Simulation summary

harmonic transition-state theory on rev-vdW-DF2 gives the reaction Ru(C6H6)(chd)* → Ru(cyclo[CCHCHCHCHCH])(chd)* + H* on Ru(10-15) precovered with 5.9 CO per nm² (1.69 nm² cell, chd: 1,3-cyclohexadiene) (remark: this method missed its lab check on clean surfaces' barriers; any barrier to entering the layer is left out; may be too fast, as any rise to the separated fragments isn't counted) a log10 of the reactive sticking probability at 300 °C, assuming no blocking by the layer of 0.0.
DFT (r2SCAN) gives an O atom (bonded to 2 Ga and 2 Zn; 3.78 Å from the defect) at an O vacancy (charge 0; the missing O was bonded to 2 Ga and 1 Zn; nearest metals Ga at 1.4 Å, Zn at 1.7 Å, Ga at 1.8 Å, Zn at 3.3 Å and Ga at 3.5 Å) in a-Ga-Zn-O (cation ratio Ga:Zn = 2:1) (remark: not checked against measurements; a learned potential made the glass; with the core hole its sign may differ) an initial-state chemical shift of the O 1s binding energy from its mean in the defect-free film of -0.18 eV and an initial-state contribution to the O 1s binding energy shift, referenced to the same atom with no defect present of 0.00 eV.
DFT (r2SCAN) predicts that a Ga atom (bonded to 4 O; 3.15 Å from the defect) at interstitial H (charge -1; as H on metal; nearest metals Ga at 1.5 Å, In at 2.5 Å, Ga at 2.8 Å, Ga at 2.9 Å and Ga at 3.2 Å) in a-In-Ga-O (cation ratio In:Ga = 1:5) (remark: such values missed their lab check; a learned potential made the glass; usually not the lowest form at this charge) has a quadrupole interaction constant C_Q of the ⁷¹Ga nucleus of 20.7 MHz and an EFG asymmetry parameter η of 0.75.
hybrid DFT (HSE06) predicts that Sn on Ga's site next to a vacancy of As in zinc-blende GaAs (F-43m) (in its lowest form at each charge) has a V_rel (q = +2, EF = VBM) of 11.1 Å^3, a relaxation volume in charge state +2 with the Fermi level at the conduction band minimum of 48.6 Å^3, a biaxial strain coefficient of the formation energy ((001) plane, tensile strain positive) in charge state +2, Fermi energy at the valence-band maximum of -58 meV/%, a dE_f/dε for uniaxial stress ∥ [110] (ε > 0 in tension, q = +2, EF = E_VBM, min. over orientations) of -39 meV/% and a max ∂E_form/∂ε for [110] uniaxial stress, tension positive, maximum taken over orientations, charge state q = +2, εF = VBM of -17 meV/%.
LC-ωPBE-D3(BJ)/SMD//B3LYP-D4 with no outer waters and a literature proton hydration energy gives the aqueous equilibrium [Ca(C2H7O7P2)(H2O)5]⁺ ⇌ [Ca(C2H6O7P2)(H2O)5] + H⁺ (ligand, in any protonation state: 1-hydroxyethane-1,1-diphosphonate) (remark: the same calculation in ωB97M-V/SMD missed its lab check; the method's mean absolute error on like measurements is 4.1 log units) a pK_a at 25 °C of 1.3.
RPBE-D3//r2SCAN+rVV10 predicts that hexafluorobutadiene adsorbed on bare wurtzite ZnO(10-10) (molecularly adsorbed at 0.75 per nm²) (remark: not checked against measurements; a bond of the surface opens) has an electronic adsorption energy ΔE_ads, exothermic negative of -1.63 eV.
ωB97M-V with measured sublimation enthalpies predicts that the reaction Co(acac)2(g) + CH3CH(CH3)OH(g) → Co(s) + CH3C(CH3)O(g) + 4 C2H4(g) + 2 CO2(g) (acac: acetylacetonate) (remark: this method missed its lab check) has a ΔH_rxn(298 K) of 2.57 eV.
r2SCAN+rVV10 predicts that the etch step (*Si)Si(OH)3 + HF(g) → *SiH + SiF(OH)3(g) (HF breaking the last Si-Si back bond; once the site has reacted with 2 H2O) on Si(110), with one H on each top Si atom (1.25 nm² cell) (remark: this method missed its lab check on barriers) has an activation barrier relative to the adsorbed reactants of 1.57 eV and an E(TS) − E(separated reactants) of 1.06 eV.